c-BN, Be on the B site next to a N vacancy, charge +1, spin 1/2, about C3v symmetry, nucleus: B with 4 N at 1.52 to 1.59 Å, 2.58 Å from the atom with the most spin, mean of 6 alike by PBEsol on HSE06 geometries → a_iso(¹¹B) 1.09 MHz, ¹¹B anisotropic hyperfine constant b (A∥ = a + 2b) 0.57 MHz, ¹¹B quadrupolar coupling constant CQ 0.51 MHz, atomic spin population (Voronoi partitioning) 0.002 electrons
3C-SiC (F-43m), B on Si's site next to B on Si's site, 3C polytype, charge -1, spin 1/2, about Cs symmetry, nucleus: B with 4 C at 1.67 to 1.79 Å, part of the defect, 1.67 Å from the atom with the most spin by DD-PBE0 on HSE06 geometries → a_iso(¹¹B) -17.8 MHz, ¹¹B anisotropic hyperfine constant b (A∥ = a + 2b) 1.42 MHz, ¹¹B quadrupolar coupling constant CQ -0.56 MHz, atomic spin population (Voronoi partitioning) -0.004 electrons
wurtzite AlN, B on the Al site next to Si on the Al site, charge 0, spin 1/2, about C1 symmetry, nucleus: B with 3 N at 1.59 Å and 1 Al at 2.46 Å, part of the defect and with the most spin by DD-PBE0 on HSE06 geometries → a_iso(¹¹B) 98.5 MHz, ¹¹B anisotropic hyperfine constant b (A∥ = a + 2b) 32.9 MHz, ¹¹B quadrupolar coupling constant CQ 0.16 MHz, atomic spin population (Voronoi partitioning) 0.475 electrons
periclase (MgO), B on the Mg site next to Li on the Mg site, charge -1, spin 1/2, about Cs symmetry, nucleus: B with 3 O at 1.51 to 1.58 Å, 1 Li at 2.50 Å and 2 Mg at 2.51 Å, part of the defect and with the most spin by PBEsol on HSE06 geometries → a_iso(¹¹B) 525 MHz, ¹¹B anisotropic hyperfine constant b (A∥ = a + 2b) 29.2 MHz, ¹¹B quadrupolar coupling constant CQ -0.63 MHz, atomic spin population (Voronoi partitioning) 0.524 electrons